Calculated properties

Formula; Symmetry; Case; Functional; Remark; As self-force constant along the softest principal axis [eV/Å²]; Intermediate principal value of the onsite force-constant tensor Φii of the arsenic atom [eV/Å²]; Maximum principal value of the onsite force-constant tensor Φii of the arsenic atom [eV/Å²]
B4 ZnO; -; arsenic atom occupying an oxygen lattice site, neutral, 1 unpaired electron; r²SCAN; -; 10.2; 12.6; 13.6
3C-SiC; F-43m; interstitial As, charge +1, 2 unpaired electrons; HSE06; rough, as a distortion around the defect is nearly unstable; 20.8; 26.6; 28.4
alpha-Al₂O₃; No. 167; arsenic atom occupying an aluminum lattice site, neutral; HSE06; -; 16.8; 18.8; 18.8